Calculated properties

HSE gives a Si dangling bond (backed by two C and one N) with added F near the interface of nitrided SiO2 on 4H-SiC(11-20) (0.7 Å into the 4H-SiC from interface 1) (remark: one site in one model; the site was built around H, so may be tight; a lower structure may be missing; not checked against measurements) an E_bind of F (isolated-atom reference, positive = stable against loss of the atom), same charge 0 with and without the atom of 6.57 eV, an energy released on capture of an isolated fluorine atom from vacuum (E_F − E_V = 0 in 4H-SiC) of 5.18 eV, a binding energy with respect to free atomic fluorine for a mid-gap Fermi level in 4H-SiC (positive means favourable) of 6.57 eV and a F binding energy relative to the gas-phase atom (positive when bound, electron chemical potential at the 4H-SiC CBM) of 6.20 eV.